Q: What does DFT (PBEsol) give for Pt₂AuAg₈(100) (C2/m) (7.0 Å slab)?
A: The calculated band gap is 0.00 eV.

Q: What does r²SCAN+SOC give for the point defect Pb_Al (3-fold site) in Hf₂Al₂Si₂C₅ (R3m) (substituted fraction x = 1/8)?
A: The density of states within about 0.4 eV of the Fermi level is 0.203 states/eV per atom.

Task: estimate the r²SCAN+rVV10 result for the point defect V_Se⁰ (site 2 of 5) in Ga₆Se₅S (P3m1) (36 atoms per supercell).
Answer: calculated widest gap near the Fermi level 0.657 eV and calculated gap between filled and empty levels 0.657 eV

Q: What does HSE06 hybrid DFT give for the (10-10) surface of RbNiBr3 (P63/mmc) (18.8 Å film) (remark: not the ground state)?
A: The mean distance to the nearest neighbour is 2.774 Å, the distance between the film's outermost nuclei is 16.96 Å and the shortest distance between two atoms is 2.535 Å.

Task: estimate the r²SCAN+rVV10 result for Ta₆Nb₅ (C2/m).
Answer: density of states within about 0.4 eV of the Fermi level 1.298 states/eV per atom

Q: What does HSE06 hybrid DFT give for a (11-20) film of Ga4BP4Sb (about 8 Å thick (on the ordered crystal's own axes))?
A: The calculated band gap is 0.94 eV.

Task: estimate the r²SCAN+D3(BJ)-ATM result for Rb₂CdFCl₃(100) (Immm) (11.1 Å slab).
Answer: surface energy 0.35 J/m²

Q: What does DFT-LDA give for Y substituting for La (11-fold site) in La5Ni5Cu2 (C2/m) (1 in 15) (remark: doubtful: it includes the strain energy of another functional's geometry)?
A: The substitution energy is -0.26 eV.